With rev-vdW-DF2, we obtain for LuGaCl6 in C2 (remark: doubtful) a hole effective mass (harmonic mean over directions) of 1.752 m0. Calculations on HgTlN3O6 in R3 with SevenNet-l3i5 (machine-learned potential) yield a wavenumber of the lowest-lying optical phonon at the Brillouin zone centre (negative if imaginary) of 20.59 1/cm. Calculations on SrAlBr6 in Fm-3m with MACE-MPA-0 (machine-learned potential) (remark: without LO-TO splitting) yield a highest Γ-point phonon frequency of 194 1/cm. Calculations on Hf3VN in C2/m with vdW-DF2 yield a density of states within about 0.2 eV of the Fermi energy of 0.787 states/eV per atom. Calculations on Pd4CuIn5 in P3m1 (-1% isotropic strain within the (0001) plane) with GGA-PBEsol yield a density of states within about 0.2 eV of the Fermi energy of 0.416 states/eV per atom, a strain energy of 0.742 meV per atom and an average in-plane stress (tensile positive) of -0.659 GPa. Calculations on TiTa2Al2 in P4/mbm with SevenNet-l3i5 (machine-learned potential) yield a wavenumber of the lowest-lying optical phonon at the Brillouin zone centre (negative if imaginary) of 62.79 1/cm. Calculations on AlRuO3 in Pm-3m with revTPSS (remark: doubtful) yield a density of states within about 0.2 eV of the Fermi energy of 0.746 states/eV per atom. Calculations on Ti3Mo2Cu in P4/mmm with EAM (force field) (remark: without LO-TO splitting) yield a highest Γ-point phonon frequency of 251 1/cm. Calculations on Pt4NiAl2Ru3 in Amm2 with GGA-PBEsol yield a density of states within about 0.2 eV of the Fermi energy of 1.036 states/eV per atom, a polycrystalline shear modulus in the Voigt-Reuss-Hill approximation of 113.2 GPa, a modulus of elasticity (Hill average) of 296.0 GPa, a VRH Poisson's ratio of 0.308, a longitudinal acoustic velocity (polycrystalline average) of 5.308 km s⁻¹ and an isotropic aggregate VS of 2.796 km s⁻¹. With mBJ, we obtain for Ca3MgW4O16 in C2 a calculated direct gap Eg,dir of 4.398 eV. With PET-OMat-S (machine-learned potential), we obtain for AuSn2Te3 in Immm a cell volume per atom of 29.3 Å3/atom. Calculations on LaCe2Sn3Bi6 in C2/m (+1% uniaxial strain along [010]) with r²SCAN yield a cell volume per atom of 29.3 Å3/atom.